Calculated properties

Calculations on TaTe$_2$Cl$_6$ [P$\bar{1}$] with r²SCAN+rVV10 yield a magnetic moment of 0.00 μB per atom.
With r²SCAN+U+rVV10, we obtain for the MoZrO$_4$(11$\bar{1}$) surface [P2/c] an ionization energy of 5.10 eV.
With the study of a defect (r²SCAN, against HSE06's band edges), we obtain for a Ge dopant on a Si site in Ag$_6$SiO$_8$S [I4$_1$/amd] a defect's formation energy in mid-gap, under the growth that favours it of 0.12 eV and a defect's formation energy in mid-gap on its cheapest site, under the growth that favours it of 0.12 eV.
With r²SCAN, we obtain for the MoLu$_2$O$_6$(42$\bar{1}$) surface [C2/c] (atoms: as cut, against: SiC) a semilocal ionisation energy of 6.41 eV and a semilocal electron affinity of 4.12 eV.
Calculations on AuCdRbS$_2$ [Pcca] with r²SCAN yield a density of 5.50 g/cm³, an energy above competing phases of 1 meV/atom and a cohesive energy of 3.07 eV/atom.
Calculations on Cu$_4$PtCa [P$\bar{6}$m2] with r²SCAN yield a shear modulus of 49 GPa and a Young's modulus of 130 GPa.
Calculations on CdGeBi$_2$ [I$\bar{4}$2d] with r²SCAN+rVV10 (remark: with most of the surface rearranged) yield a share of the equilibrium shape on {001} of 0.0 %.
With a calculation of effective masses (r²SCAN on HSE06's structure, without spin-orbit coupling), we obtain for ordered Ba$_{0.75}$Sr$_{0.25}$O [Pm$\bar{3}$m] a density-of-states mass of the electrons of 1.19 mₑ, a density-of-states mass of the holes of 3.95 mₑ, a mean hole mass of 1.04 mₑ, an electrons' least distance to the next band, among the states near their edge of 0.00 eV, an electron mass in the lightest direction of 0.51 mₑ and an electron mass in the heaviest direction of 0.51 mₑ.
With HSEsol, we obtain for Ga$_8$Mg$_{15}$Ag$_8$CaTe$_{32}$ [I$\bar{4}$] a formation energy of -0.69 eV per atom.
With r²SCAN, we obtain for the Ga$_4$Cu$_4$Sc$_3$(114) surface [Immm] a work function of 4.17 eV.
Calculations on CdNi$_2$Pr$_2$ [Cmmm] with r²SCAN yield a formation energy of -0.33 eV per atom.
Calculations on wolframite-type NbInO$_4$ with r²SCAN+rVV10 yield a calculated band gap of 3.78 eV.
Calculations on the F interstitial in NiScP [Pnma] with GGA-PBEsol yield a binding energy of one added F atom of 1.00 eV, a volume that one added F atom takes up of 12.7 Å³ and a change of the cell's net moment with one F atom added of 0.00 μB.
With HSEsol, we obtain for Al$_{15}$Ag$_{16}$BTe$_8$Se$_{24}$ [P1] a calculated band gap of 2.11 eV.
With GGA-PBEsol, we obtain for the (10-10) surface of Ti6CO2 [P-31m] a surface energy of 2.13 J/m².
With r²SCAN+rVV10, we obtain for Cd$_4$SiSe$_6$ [Cc] a bulk modulus of 39 GPa.
With r²SCAN+rVV10, we obtain for Tb$_2$PbTe$_4$ [P2/m] a formation energy of -1.31 eV per atom.
Calculations on AgScPo$_2$ [P3m1] with r²SCAN+rVV10 yield a density of 7.55 g/cm³, an energy above competing phases of 103 meV/atom and a cohesive energy of 3.66 eV/atom.
Calculations on CrFe$_2$Li$_3$O$_6$ [C2/m] with r²SCAN yield a shear modulus of 80 GPa and a Young's modulus of 201 GPa.
Calculations on orthorhombic CuGeO3 [Pmma] with r²SCAN+U+rVV10 yield a density of 5.26 g/cm³ and an energy above competing phases of 43 meV/atom. Experimentally, it has a density of 5.1 g/cm³ (300 K).
Calculations on a neutral Se vacancy in PdCuAsSe$_2$ [Cmc2$_1$] (Se-rich chemical potentials) with r²SCAN yield a formation energy of 1.55 eV.
Calculations on NbY$_{11}$F$_{36}$ [P1] with r²SCAN yield a shear modulus of 53 GPa and a Young's modulus of 140 GPa.
With the study of a defect (r²SCAN+rVV10, against HSE06's band edges, with one trapped carrier's self-interaction removed), we obtain for the Cl interstitial in BiNa$_2$Rb [Pmmn] a defect's formation energy in mid-gap, under the growth that favours it of 1.26 eV and an interstitial's formation energy in mid-gap, from its element of -2.76 eV.
Calculations on AgCdAlTe3 [Cm] with r²SCAN+rVV10 yield a calculated band gap of 0.92 eV.